Computed values

A defect pair of S at a substitutional site and As at a substitutional site (SSi–AsSi) in diamond cubic Si (charge 0, spin 1/2, about Cs symmetry, nucleus: Si with 1 S at 2.28 Å and 3 Si at 2.33 to 2.36 Å, 3.95 Å from the atom with the most spin) was studied in HSE06 (remark: the cell is far too small for this state; the isotropic part lacks core polarization), where its ²⁹Si HFC Axx (principal value of smallest magnitude) equals -15.4 MHz, its ²⁹Si A-tensor principal component of second-largest magnitude equals -15.8 MHz and its largest-magnitude principal value of the ²⁹Si hyperfine tensor equals -38.9 MHz.
Vanadium (V, which isn't a vacancy) on Si's site in 4H-SiC (P63mc) (4H polytype, charge 0, spin 1/2, on the quasi-cubic site of Si, about Cs symmetry, nucleus: Si with 4 C at 1.87 to 1.89 Å, 3.09 Å from the atom with the most spin, mean of 2 alike, the higher in isotropic coupling's size of 2 such) was studied in HSE06 (remark: the isotropic part lacks core polarization), where its ²⁹Si HFC Axx (principal value of smallest magnitude) equals -20.7 MHz, its ²⁹Si A-tensor principal component of second-largest magnitude equals -21.2 MHz and its largest-magnitude principal value of the ²⁹Si hyperfine tensor equals -25.3 MHz.